First-principles data

* titanium chloride TiCl3, ultrathin sheet, +2% uniaxial strain along the shortest lattice vector: DFT-PBEsol theoretical smallest valence-to-conduction band gap at the same k-point 0.319 eV
* ordered W0.5Mo0.5Te2 [No. 38]: DFT-HSE06 theoretical smallest valence-to-conduction band gap at the same k-point 1.444 eV
* strontium aluminum arsenide SrAl2As2 [No. 166]: HSEsol theoretical smallest valence-to-conduction band gap at the same k-point 1.134 eV
* PbIn2Cl2Br2 [No. 12]: TPSS theoretical smallest valence-to-conduction band gap at the same k-point 1.865 eV
* SiAs2O7 [No. 176], lattice fixed to that of SiP2O7: DFT-HSE06 theoretical smallest valence-to-conduction band gap at the same k-point 5.955 eV
* C4H4N8 [No. 14], external pressure of 6 GPa: HSE06+D3(BJ) theoretical smallest valence-to-conduction band gap at the same k-point 3.096 eV
* KGeBiI6 [P312]: B1WC theoretical smallest valence-to-conduction band gap at the same k-point 3.207 eV
* Li3POSe3 [No. 8]: DFT (LDA) theoretical smallest valence-to-conduction band gap at the same k-point 2.431 eV
* CS2 [No. 62]: DFT (LDA) theoretical smallest valence-to-conduction band gap at the same k-point 2.652 eV
* potassium mercury thallium chloride KHgTlCl6 [No. 149]: DFT-HSE06 theoretical smallest valence-to-conduction band gap at the same k-point 3.398 eV, Voigt–Reuss–Hill shear modulus 3.31 GPa, E_Hill 9.26 GPa, C11 30.50 GPa, C12 22.05 GPa, C13 9.79 GPa
* Pb3Mg2S5 [C2/m], on the lattice of Pb3Cd2S5: DFT-r2SCAN theoretical smallest valence-to-conduction band gap at the same k-point 1.698 eV
* stannite ZnCu2SiS4 [No. 121], (110) plane strained biaxially by -1.6%: DFT-r2SCAN theoretical smallest valence-to-conduction band gap at the same k-point 1.654 eV; vs measured: unstrained ZnCu2SiS4 (wurtz-stannite, Pmn21): smallest direct gap = 3.39 eV (single crystal, E perpendicular to c, extrapolated to 0 K, piezoreflectance)